Computed values

| crystal | symmetry | case | theory | remark | work function φ [eV] |
|---|---|---|---|---|---|
| tetragonal RhPt2Ni2Al5 | P4/mmm, tetragonal | (1 1 0)-oriented surface, 6.2 Å slab | HSEsol+SOC | doubtful: the k-mesh, or the interpolation on it, may be too coarse | 4.99 |
| tetragonal LiPdH | P4/mmm, tetragonal | (1 1 0)-oriented surface, 9.7 Å slab | DFT-PBEsol | doubtful | 3.31 |